At the PET-MAD-S 1.6 (machine-learned potential) level, rhombohedral C3MoNTi3 (R3m, #160) (-1.5% isotropic strain within the (10-10) plane) shows an elastic strain energy of 7.304 meV per atom and an avg. in-plane stress (+ = tension) of -7.849 GPa. According to DFT (r2SCAN), orthorhombic ordered In0.8Al0.2P0.8Sb0.2 (Imm2, #44) (+1.5% isotropic strain within the (001) plane) has a median ħω of optical transitions of 4.203 eV, an elastic strain energy of 3.296 meV per atom and an avg. in-plane stress (+ = tension) of 1.328 GPa.